Simulation summary

Cd5Se8Sn3 (space group No. 166) was studied in PET-OMat-S (machine-learned potential), where its ΔEf equals -0.46 eV/atom. Within r2SCAN, Tl3SbS3 (space group R3m) is found to have a ΔEf of -0.45 eV/atom. In2Lu3YZn2 (space group No. 115) was studied in PET-OMat-S (machine-learned potential), where its ΔEf equals -0.39 eV/atom. GeSiW (space group No. 107) was studied in PBEsol, where its ΔEf equals -0.21 eV/atom. Within PET-OMAD-S (machine-learned potential), Cu2MgTi (space group No. 225) is found to have a ΔEf of -0.10 eV/atom. Within LDA, K5CuSb2 (space group R-3m) (remark: doubtful: it includes the strain energy of another functional's geometry) is found to have a ΔEf of -0.38 eV/atom. Within LDA, Sr2CaNi3Si6 (space group C2/m) is found to have a ΔEf of -0.64 eV/atom. Within PBEsol, BrCd2ClF4Na2 (space group No. 107) is found to have a ΔEf of -2.02 eV/atom.